Computed values

Crystal & Symmetry & System & Method & Remark & Result \\
\hline
am-Ga$_2$O$_3$ & - & O atom (neighbours Ga at 1.87 Å (which has 4 O), Ga at 1.97 Å (5 O), Ga at 1.99 Å (5 O)), sample 1, generated by quenching, no defect introduced, smeared by 1 eV, energy axis anchored to the peak position measured for ZnO & r2SCAN with half a core hole & such values missed their lab check; a learned potential made the glass & onset of the O K-edge absorption (where the cross-section reaches 0.25 Mb) 532.50 eV; centroid of the O K-edge absorption (over 528 to 548 eV) 539.15 eV; peak energy of the O K-edge absorption (1st of 3 peaks) 535.3 eV; peak energy of the O K-edge absorption (2nd of 3 peaks) 538.9 eV; peak energy of the O K-edge absorption (3rd of 3 peaks) 541.7 eV \\
S in place of Si at the MoSi$_2$(110) (tetragonal) / TiN(111) (Ti-terminated) coincidence interface & - & solute replacing Si, d = 0.5 Å from the interface plane, solute density 1/0.71 nm⁻², coincidence cell 4:9, twist 0.1°, ε(TiN) = 0.9%, 0.6% & r2SCAN meta-GGA & not checked against measurements; an idealized interface, with no sites tried inside the TiN & segregation energy from a substitutional site in bulk MoSi2 (negative if bound) -0.82 eV \\
the first transition state in the aqueous cleavage of the Ge-O bond of Ge(OH)3-OSiH3 (a cluster model of SiGe's oxide) by F⁻ & - & 6 further explicit waters, etchant at 1 mol/L, associative path; at this point: Ge-F forms & B3LYP-D4/C-PCM & - & Ge-O distance (bond to the leaving group) 1.811 Å; magnitude of the imaginary frequency 126 cm-1; Ge-F distance (forming bond) 2.492 Å; angle between the forming bond and the bond to the leaving group 172 degrees \\
a-GaZnO (Ga:Zn = 5:1) & - & Ga atom (neighbours O at 1.83, 1.87, 1.97, 1.99 and 2.03 Å; nearest metal Ga at 2.92 Å; 2.38 Å from the defect) at interstitial H (charge +1; as a hydroxyl; nearest metals Ga at 2.3 Å, Ga at 2.4 Å, Ga at 2.5 Å, Ga at 2.6 Å and Ga at 3.4 Å) & HSE06 on r2SCAN geometries & such values missed their lab check; a learned potential made the glass; includes a lasting rearrangement of the glass & quadrupole coupling C_Q of ⁷¹Ga -20.1 MHz; field-gradient asymmetry η 0.73 \\
amorphous mixed oxide of indium, gallium and zinc in the atomic proportions 1:1:4 & - & Zn atom (neighbours O at 1.94, 2.00, 2.09 and 2.20 Å; H at 1.81 Å; nearest metal Zn at 2.82 Å; 1.81 Å from the defect) at interstitial H (charge -1; as H on metal; nearest metals Zn at 1.8 Å, Ga at 1.8 Å, Zn at 2.2 Å, Zn at 2.5 Å and Zn at 2.7 Å) & HSE06 on r2SCAN geometries & such values missed their lab check; a learned potential made the glass; usually not the lowest form at this charge & quadrupole coupling C_Q of ⁶⁷Zn 25.8 MHz; field-gradient asymmetry η 0.53 \\
GaN & #186 & substitutional Cd on the Ga site at a pure-edge threading dislocation (b = a), Burgers vector 1/3⟨11-20⟩, line along [0001], glide plane (1-100), core structure: 8 ring, one defect per 10.4 Å of line & r2SCAN meta-GGA & this method missed its lab check in Si; the clean core has a lower form, which was corrected for & binding energy to the dislocation (positive if they attract, charge -1) 2.00 eV; binding energy to the dislocation (positive if they attract, charge 0) 2.50 eV \\
BaF$_2$(111) surface & - & ligand transfer F* + AlCl(CH3)2 → CH3* + AlFCl(CH3), which hands CH3 to a top Ba atom (originally bonded to 7 F), in-plane supercell area: 1.48 nm2 & r2SCAN+rVV10 & - & C-Ba distance at the transition state (a bond that the reaction forms) 3.10 Å; Al-F distance at the transition state (a bond that the reaction forms) 1.68 Å; Al-C distance at the transition state (a bond that the reaction breaks) 2.90 Å; F-Ba distance at the transition state (a bond that the reaction breaks, shortest of 3) 3.03 Å; F-Ba distance at the transition state (a bond that the reaction breaks, longest of 3) 5.38 Å; lower bound on the transition state's imaginary frequency 158 cm-1 \\
Re diffusion along the Σ5 (210)[001] symmetric tilt grain boundary in fcc Rh & - & - & r2SCAN meta-GGA & this method missed its lab check & migration barrier of the pair of substitutional Re and a vacancy on Rh sites (along [001]) 1.57 eV; migration barrier of the pair of substitutional Re and a vacancy on Rh sites (along [1-20]) 1.65 eV; migration barrier of the Re interstitial or interstitialcy (along [001]) 1.03 eV; migration barrier of the Re interstitial or interstitialcy (along [1-20]) 1.41 eV \\
MgZn$_3$Se$_4$ & #215 & point defect $\mathrm{Re_{Zn}}$, alloy with ordered site occupancies & r2SCAN meta-GGA & - & distance from the Re atom to its nearest neighbour, Se (charge -1) 2.52 Å; displacement of the Re atom from the lattice site (charge -1) 0.53 Å \\
a-GaZnO (Ga:Zn = 1:5) & - & O atom (bonded to 1 Ga and 3 Zn; 3.77 Å from the defect) at interstitial H (charge -1; as a hydroxyl; nearest metals Zn at 2.4 Å, Zn at 2.5 Å, Zn at 2.5 Å, Zn at 2.8 Å and Zn at 3.1 Å) & LAK on r2SCAN geometries & such values missed their lab check; a learned potential made the glass; it may ionize in a larger cell; metals trap two of the electrons, and in HSE06 such forms are almost never as stable as charge +1 & quadrupole coupling C_Q of ¹⁷O -2.57 MHz \\
amorphous In-Ga-Zn oxide (In:Ga:Zn = 1:4:1) & - & Zn atom (bonded to 4 O; to 5 O without the defect; 2.21 Å from the defect) at an O vacancy (charge 0; the missing O was bonded to 2 Ga and 1 Zn; nearest metals Ga at 1.5 Å, Ga at 1.6 Å, Zn at 2.2 Å, Zn at 3.6 Å and Zn at 3.6 Å) & LAK on r2SCAN geometries & such values missed their lab check; a learned potential made the glass & quadrupole coupling C_Q of ⁶⁷Zn 21.5 MHz \\
the aqueous cleavage of the Si-Si bond of Si(SiH3)2F-SiH3 (a cluster model of silicon) by water (helped by NH3) & - & 3 further explicit waters, etchant at 1 mol/L, associative path & ωB97M-V/SMD//B3LYP-D4 & this method missed its lab check & gas-phase electronic part of the Gibbs energy barrier at 25 °C 25.1 kJ/mol; continuum solvation part of the Gibbs energy barrier at 25 °C -46.3 kJ/mol; zero-point part of the Gibbs energy barrier at 25 °C 9.1 kJ/mol; thermal enthalpy part of the Gibbs energy barrier at 25 °C -1.8 kJ/mol; entropic (-TΔS) part of the Gibbs energy barrier at 25 °C 59.7 kJ/mol \\
zinc-blende BN & - & point defect $\mathrm{C_{B}}$, total magnetization (μB): 1 for q = 0, 0 for q = -1 & HSE06 hybrid DFT & one charge is never the lowest (negative U); such values missed their lab check & relaxation energy (charge 0, from the geometry of charge -1) 3.18 eV; Huang Rhys factor (charge 0, from the geometry of charge -1) 30; effective phonon energy (charge 0, along the 0/-1 configuration coordinate) 104 meV; relaxation energy (charge -1, from the geometry of charge 0) 1.11 eV; Huang Rhys factor (charge -1, from the geometry of charge 0) 11; effective phonon energy (charge -1, along the 0/-1 configuration coordinate) 100 meV \\
Nb & #229 & pair of hydrogen and nitrogen interstitials, supercell of 108 sites, pair distance 3.38 Å, 1 shared host neighbour, H with 4 and N with 6 neighbouring Nb & r2SCAN meta-GGA & - & change in the relaxation volume on pairing -0.2 Å³; largest displacement of a host atom 0.40 Å; Bader charge of H -0.68 e; shortest H-Nb distance 1.91 Å; Bader charge of N -1.71 e; shortest N-Nb distance 2.04 Å \\
initially adsorbate-free p(2×2) buckled-dimer Si$_{0.5}$Ge$_{0.5}$(100), bearing 4.9 adsorbed Cl atoms per nm² & - & removal of one surface atom as GeCl(g), in-plane supercell area: 1.23 nm2 & RPBE//r2SCAN+rVV10 & not checked against measurements; an upper bound; one random arrangement of the alloy & removal energy (at the easiest site found, with any ligands taken from the surface) 3.68 eV \\
a free-standing (111) film of 6 cation layers cut from polar orthorhombic (Pca21) Hf0.5Zr0.5O2 & - & polar axis c, Hf and Zr in alternate planes, with 1 × (OH⁻ added on the positive face and H⁺ added on the negative face), doped with 1 La for Hf and 1 interstitial H per 45 Å² cell, dopants in the outermost cation layer at the polarization's negative face & r2SCAN on r2SCAN+rVV10 geometries & not checked against measurements & solution energy (taking up hexagonal La2O3 and H2O and giving off monoclinic HfO2) -1.817 eV per La \\
amorphous SiO$_2$ network averaging 1/6 OH group per Si atom (model stoichiometry Si$_{36}$O$_{75}$H$_6$) & - & reaction Si-O + H2S → Si-SH + H-O of one molecule with one Si-O bond, molecular precursor state at one 140° Si–O–Si bridge selected for a low transition state, bond to be broken 1.61 Å, 4 O on the attacked Si, 2 Si on the leaving O & r2SCAN+rVV10 & the glass is a bond-switching model & Bader charge of the attacked Si 3.27 e; Bader charge of the leaving O -1.63 e; Bader charge of the molecule's S 0.05 e; Bader charge of the transferred H 0.00 e \\
clean Ir(111) & - & band of the C-H stretch of CH3 bonded to N (the lower in wavenumber of 2 such; 2 modes per cell) at the reacting site after the step SiMe3* → SiMe2* + Me* (earlier: SiMe3(NMe2) dissociates at its bond to NMe2), slab model with a cell area of 1.0 nm² & DFT (PBEsol) & the product may have lower forms & mean length of the stretching bonds 1.122 Å \\
GaP & - & point defect $\mathrm{Cu_{Ga}}$, total magnetization (μB): 1 for q = -1, 0 for q = -2 & HSE06 hybrid DFT & such barriers missed their lab check, and real ones can be far lower & Marcus capture barrier (hole capture at charge -2) 0.83 eV \\
monoclinic HfO$_2$ & #14 & point defect $\mathrm{W_{i}}$, in the q = +4 charge state & r2SCAN meta-GGA & such values missed their lab check, which had only other elements; the ground state's spin is unsure; the frozen core may make Hf's shifts 10 to 20% too large & initial-state Hf 4f binding-energy shift from the perfect crystal (one atom 2.5 Å from the defect's centre) 0.16 eV; initial-state Hf 4f binding-energy shift from the perfect crystal (one atom 2.9 Å from the defect's centre) 0.87 eV; initial-state Hf 4f binding-energy shift from the perfect crystal (one atom 3.0 Å from the defect's centre, the lower in value of 2 sorts there) 0.79 eV; initial-state Hf 4f binding-energy shift from the perfect crystal (one atom 3.0 Å from the defect's centre, the higher in value of 2 sorts there) 0.94 eV; initial-state Hf 4f binding-energy shift from the perfect crystal (one atom 3.1 Å from the defect's centre) 0.71 eV; initial-state Hf 4f binding-energy shift from the perfect crystal (one atom 3.3 Å from the defect's centre) 0.94 eV \\
clean Cu(100) & - & surface Cu atom (bonded to 8 Cu, and to N of the adsorbate; 0.1 Å above the adsorbate-free surface's top heavy atom; one of 2 alike) beside intact adsorbed NH2, adsorbate coverage of 0.99 per nm² & r2SCAN on r2SCAN+rVV10 geometries & - & Bader charge of Cu (ground state) 0.22 e; Bader charge of Cu (with the core hole, counting its charge) 0.70 e \\
water-induced Ge–Ge bond scission in the Ge(GeH$_3$)(OH)$_2$-GeH$_3$ cluster model of germanium in aqueous solution & - & microsolvated by 6 additional waters, in pure water, direct adduct-free channel, not the lowest channel located & LC-ωPBE-D3(BJ)/SMD//B3LYP-D4 & this method missed its lab check; ωB97M-V's barriers for Ge and SiGe are far above those from measured etch rates & Gibbs energy barrier at 25 °C (largest rise from the reactants or any minimum reached first) 146.6 kJ/mol \\
bare 4H-SiC(11-20) & - & C atom (bonded to 3 H and N; the higher in binding energy of 2 such) of intact adsorbed SiMe3(NMe2), adsorbate coverage of 0.93 per nm² & HSE06 ΔSCF on r2SCAN+rVV10 geometries & not checked against measurements; at best metastable, as a reacted form is lower & core-level C 1s binding-energy shift (relative to C bonded to 3 H and N in gaseous SiMe3(NMe2)) 0.16 eV \\
product complex (PC) for the ligand exchange AlH$_2$Cl(g) + SiH$_4$(g) → AlH$_3$(g) + SiH$_3$Cl(g) & - & singlet spin state & ωB97X-D3(BJ) & - & entropy at 298 K and 1 bar relative to the separated reactants -115.5 J/(mol K); total Hirshfeld charge on the first reactant's atoms -0.04 e \\
diamond cubic Si & Fd-3m & Au on Si's site next to interstitial vanadium (V, which isn't a vacancy), charge -1, spin 3/2, about C3v symmetry, nucleus: V with 9 Si at 2.49 to 2.72 Å and 1 Au at 2.61 Å, part of the defect and with the most spin & DD-PBE0 on HSE06 geometries & not checked against measurements; sensitive to the k-mesh & quadrupole coupling eQVzz/h of ⁵¹V 1.17 MHz \\
cubic Y$_2$O$_3$ & #206 & $\mathrm{Hf_{Y}}$–$\mathrm{V_{O}}$ center, charge 0, spin 1/2, on the Y site with 6 O at a mean 2.28 Å, about C1 symmetry, nucleus: Hf with 5 O at 2.06 to 2.23 Å, part of the defect, 4.1 Å from the atom with the most spin & PBEsol on HSE06 geometries & - & net spin on the atom (in its Voronoi cell) 0.051 electrons \\
HfZrO$_4$ & #7 & $\mathrm{Mg_{Hf}}$–$\mathrm{V_{O}}$ center, O site, 2 Hf + 1 Zr neighbours at a mean 2.11 Å, net moment 0 μB at charge +2 and 1 μB at charge +1 & r2SCAN meta-GGA & one charge is never the lowest (negative U); this method missed its lab check & transition level above valence band (+2/+1) 0.25 eV; transition level below conduction band (+2/+1) 4.21 eV \\
TaB$_2$ & #191 & point defect $\mathrm{Nb_{Ta}}$ & r2SCAN meta-GGA & - & Bader charge of Nb 1.39 e; magnetic moment of Nb 0 μB; relaxation volume 0.4 Å³; shortest Nb-B distance 2.43 Å; shortest Nb-Ta distance 3.09 Å \\
Si$_{32}$C$_{16}$O$_{48}$H$_{32}$ model of organosilicate glass (SiCOH) in which one bridge in four is CH$_2$ & - & reaction Si-C + CH3OH → Si-OCH3 + H-C of one molecule with one Si-C bond, mean from a sample of 3 typical bonds & PBE0-D3(BJ) on r2SCAN+rVV10 geometries & barely checked against measurements; the glass is a bond-switching model; probably about 0.2 eV too low, to judge by coupled cluster on molecules & transition-state energy (relative to the free gas and the empty glass) 1.93 eV; activation barrier (from the molecule's lowest state beside the bond) 2.37 eV \\
clean ZrN(100) surface & - & etch step *Zr + *NH2 + HCl(g) → *Zr-Cl + NH3(g) (HCl turning NH2 into NH3; once the site has reacted with 2 HCl), in-plane supercell area: 1.36 nm2 & r2SCAN+rVV10 & not checked against measurements & adsorption energy before reaction (negative if bound) -0.88 eV; reaction energy (from the separated reactants to the separated products) -0.88 eV; reaction energy (from the separated reactants to the adsorbed products, before desorption) -2.42 eV \\
hydroxylated anatase TiO2(001), with 4.7 terminal OH per nm² & - & O atom (in C4H13N2OTi; bonded to H and Ti; donating an H bond to O) of the adsorbed product of the step O-Ti(NMe2)3* + OH → O-Ti(NMe2)2(OH)* + NMe2 (earlier: Ti(NMe2)4 binds at O-H and loses NMe2 as HNMe2), coverage 0.78 per nm² & r2SCAN ΔSCF on r2SCAN+rVV10 geometries & not checked against measurements; the real surface's full reconstruction is left out; the product may have lower forms & core-level O 1s binding-energy shift (relative to O bonded to 2 H in gaseous H2O) -3.71 eV; initial-state part of the O 1s shift (relative to O bonded to 2 H in gaseous H2O) -0.16 eV; final-state (screening) part of the O 1s shift (relative to O bonded to 2 H in gaseous H2O) -3.55 eV \\
Al$_2$SbAs & #115 & point defect $\mathrm{Sr_{Al}}$, ordered alloy, elemental reference states for all atomic chemical potentials & r2SCAN+rVV10 with HSE06 band edges & not converged with the cell's size; not checked against measurements & formation energy with Fermi level in mid gap 0.64 eV; most stable charge with Fermi level in mid gap -1 e \\